formula & system & theory & remark & lower bound on log10(r$_{uptake}$ on Mo(110) / r$_{uptake}$ on SiO$_{2}$) at 250 °C & upper end of the range of log10(rate on Mo(110) / rate on SiO$_{2}$) for uptake at 250 °C \\
\hline
bare Mo(110) versus amorphous SiO2 with 4.1 OH per nm² & initial uptake of MoCl5 after the inhibitor trichloro(propyl)silane (100 Pa; a full layer wherever it stays), precursor at 10 Pa & transition-state theory on optB88-vdW//r2SCAN+rVV10 (no better than guessing on published processes) & r2SCAN+rVV10 missed its lab check on sticking probabilities; first steps on ideal surfaces, not a film's selectivity; one patch of a glass that a learned potential made; the limits are for a further step that takes 1 s or no time; the slab has a lower form; this approach missed its lab check on selectivity; uptake on Mo(110) is rough; uptake on SiO2 may be too low & -2.3 & 0.0 \\